Computed values

RbH2I3O9 [P1]; DD-r²SCANH with spin-orbit coupling; excess of the least direct gap over the band gap by DD-r2SCANH: 0.00 eV
SrZrO$_{3}$ [Pnma]; DD-r²SCANH with spin-orbit coupling; excess of the least direct gap over the band gap by DD-r2SCANH: 0.03 eV
ordered ZnTe$_{0.2}$Se$_{0.8}$ [I$\bar{4}$]; DD-r²SCANH with spin-orbit coupling; excess of the least direct gap over the band gap by DD-r2SCANH: 0.00 eV
Cd$_{4}$Te$_{2}$SeS [I$\bar{4}$2m]; DD-r²SCANH with spin-orbit coupling; excess of the least direct gap over the band gap by DD-r2SCANH: 0.00 eV
SnTeS [P21/c]; DD-r²SCANH with spin-orbit coupling; excess of the least direct gap over the band gap by DD-r2SCANH: 0.23 eV
monoclinic GaAlO3 [C2/m]; DD-r²SCANH with spin-orbit coupling; excess of the least direct gap over the band gap by DD-r2SCANH: 0.05 eV
BaLaCuSe$_{3}$ [Pnma]; DD-r²SCANH with spin-orbit coupling; excess of the least direct gap over the band gap by DD-r2SCANH: 0.00 eV
Lu6WO12 [R-3]; DD-r²SCANH with spin-orbit coupling; excess of the least direct gap over the band gap by DD-r2SCANH: 0.08 eV
ordered GeSe$_{0.75}$S$_{0.25}$ [P$\bar{1}$]; DD-r²SCANH with spin-orbit coupling; excess of the least direct gap over the band gap by DD-r2SCANH: 0.00 eV
HgGa$_{2}$Te$_{4}$ [I$\bar{4}$2m]; DD-r²SCANH with spin-orbit coupling; excess of the least direct gap over the band gap by DD-r2SCANH: 0.00 eV
MgSn$_{2}$O$_{3}$ [Pnma]; DD-r²SCANH with spin-orbit coupling; excess of the least direct gap over the band gap by DD-r2SCANH: 0.40 eV
Mg3In2Se6 [R3]; DD-r²SCANH with spin-orbit coupling; excess of the least direct gap over the band gap by DD-r2SCANH: 0.00 eV
CdAl4As3PSe [R3m]; DD-r²SCANH with spin-orbit coupling; excess of the least direct gap over the band gap by DD-r2SCANH: 0.37 eV
CaPb(BO3)2 [R-3]; DD-r²SCANH with spin-orbit coupling; excess of the least direct gap over the band gap by DD-r2SCANH: 0.58 eV
K$_{3}$Si(NO$_{3}$)F$_{6}$ [P6$_{3}$/mmc]; DD-r²SCANH; excess of the least direct gap over the band gap by DD-r2SCANH: 0.00 eV
GeC6P2H18Cl4 [P21/c]; DD-r²SCANH with spin-orbit coupling; excess of the least direct gap over the band gap by DD-r2SCANH: 0.01 eV